DFT results

| Formula | Symmetry | System | Theory | Result |
|---|---|---|---|---|
| PdAgO2 | P2/m | (001) surface, 8.4 Å film | GGA-PBEsol | vacuum work function 5.58 eV |
| monoclinic barium carbonate | P2₁/m | neutral oxygen vacancy (site 1 of 2), 40-site supercell, all Δμ = 0 relative to the elemental phases | MACE-MPA-0 (machine-learned potential) | energy of formation 5.08 eV |